Computed values

According to harmonic transition-state theory on rev-vdW-DF2, the Ti(NH$_2$)I$_4$*-to-Ti(HI)(NH)I$_3$* step over the N/Ti-terminated TiN(100) facet (remark: this method missed its lab check on barriers; further bonds break past the saddle) has a log10 of the forward rate constant in s⁻¹ (200 °C) of 2.0, a log10 of the forward rate constant in s⁻¹ (300 °C) of 3.9, a log10 of the forward rate constant in s⁻¹ (400 °C) of 5.3 and a log10 of the backward rate constant in s⁻¹ (300 °C) of 10.6.

At the rev-vdW-DF2 level, the band of the scissor of NH2 bonded to Si (3 modes per cell) at the reacting site after the step N-H* + Hf(NMe2)4 → N-Hf(NMe2)3* + HNMe2 on β-phase Si$_3$N$_4$ (0001) surface with areal densities of 6.0 NH$_2$/nm² and 6.0 NH/nm² (slab model with a cell area of 1.5 nm²) (remark: not checked against measurements; the product may have lower forms) shows an infrared intensity (per cell, field normal to the surface) of 55 km/mol.

At the r2SCAN level, interstitial H in non-crystalline In-Zn oxide of metal ratio In:Zn = 5:1 (charge: -1, H–Zn bond: 1.76 Å, H–In bond: 2.01 Å, nearest O to H: 2.63 Å) (remark: a learned potential made the glass; this method's wavenumbers just missed their lab check) shows a highest harmonic wavenumber of H of 1172 cm-1 and a Bader charge of H of -0.44 e.

At the one-shot HSE06 on r2SCAN+rVV10 orbitals and geometries level, a Pca2_1 ZrO$_2$ (011) slab in vacuum (8 cation layers) (polarization along c, HCl adsorbed on both sides, 1 per side per 38 Å² surface cell) (remark: not checked against measurements; it may have no barrier to the lower form; sensitive to the arrangement of H; only metastable; the k-mesh can miss a band edge) shows an electron affinity (from the bulk band edge, polarization's positive face) of 2.49 eV and an electron affinity (from the bulk band edge, polarization's negative face) of 4.32 eV.

According to r2SCAN on PBEsol geometries, randomly placed Si atoms on Zr sites in ZrSi2 in Cmcm (2.9 per 100 lattice sites, or 9% of the Zr sites) (remark: many defects may have changed form on relaxing) has a rough share of the projected density of states at the Fermi level (on Zr) of 63 % and a rough share of the projected density of states at the Fermi level (on Si) of 37 %.

At the DD-PBE0 level, substitutional N at the O site in a-InGaZnO with In:Ga:Zn = 1:1:2 (at the oxygen position bound to zinc at 1.96, 1.97 and 2.12 Å and to indium at 2.17 Å before defect formation) (remark: a learned potential made the glass; not checked against measurements, and a related check on crystals missed; a single hole may be bound too weakly; one site in one model) shows a transition level below conduction band (+1/0) of 2.14 eV, a transition level below conduction band (0/-1) of 1.16 eV, a transition level above valence band (+1/0) of 1.24 eV and a transition level above valence band (0/-1) of 2.22 eV.

According to r2SCAN+rVV10, rock salt-type AlN:Zn,Ti (4.17% Zn, 4.17% Ti, relative to all cations) (zero external stress, random alloy modelled by one Al$_{44}$Zn$_2$Ti$_2$N$_{48}$ SQS) has a mean Bader charge of Al of 2.54 e, a mean Bader charge of Ti of 2.12 e, a mean Bader charge of Zn of 1.22 e and a mean Bader charge of N of -2.47 e.

According to PBE0-D3(BJ)//ωB97X-D3(BJ), the gas-phase ion-pair formation e⁻ + GaCl2(OiPr) → GaCl(OiPr)⁺ + Cl⁻ + e⁻ (remark: not checked against measurements) has a thermochemical threshold energy at 0 K of 8.07 eV.